Formula	Case	Functional	Remark	Infrared intensity (per cell, field normal to the surface) [km/mol]
(101) surface of α-cristobalite SiO2 with 4.9 NH2 groups per nm²	band of the torsion of CH3 bonded to N (mixed with the Hf-N stretch of N bonded to two C and Hf; one mode per cell) at the reacting site after the step N-H* + Hf(NEtMe)4 → N-Hf(NEtMe)3* + HNEtMe, supercell cross-section 1.6 nm²	rev-vdW-DF2	not checked against measurements; one of several forms of this termination; the product may have lower forms	2.3